{"compound": "monazite-type LaVO4", "system": "point defect Zr_La", "method": "HSE", "transition level above valence band (+1/0) [eV]": 3.59, "transition level below conduction band (+1/0) [eV]": 1.56}